Computed values

Calculations on a regular Si-Si bond near the SiO$_2$/Si$_{0.5}$Ge$_{0.5}$(001) interface with Si$_{0.5}$Ge$_{0.5}$ strained to Si (1.5 Å into the Si0.5Ge0.5 from interface 1, at a site bonded to 1 Ge + 1 O + 2 Si) with r2SCAN meta-GGA (remark: one site in one model; shallow levels aren't counted) yield a stable charge state across the Si$_{0.5}$Ge$_{0.5}$ band gap of 0.00 e.